First-principles data

| crystal | symmetry | case | theory | result |
|---|---|---|---|---|
| V2C | P-3m1, No. 164 | on the lattice of Ta2C | revPBE | electronic density of states near the Fermi level (within about 0.2 eV) 0.971 states/eV per atom; Fermi velocity averaged over the Fermi surface 1.724 10⁵ m/s |
| C15 ZrMo2 | Fd-3m, No. 227 | at 2.5 GPa | r2SCAN | electronic density of states near the Fermi level (within about 0.2 eV) 0.508 states/eV per atom; Drude plasma energy ħω_p averaged over directions 5.168 eV; ρ0λ averaged over transport directions 11.79 10⁻¹⁶ Ω m² |
| MgCu2-type BaPt2 | - | - | rev-vdW-DF2 | electronic density of states near the Fermi level (within about 0.2 eV) 0.619 states/eV per atom |
| CaTl | Pm-3m | on the lattice of CaHg | PBEsol | electronic density of states near the Fermi level (within about 0.2 eV) 0.438 states/eV per atom |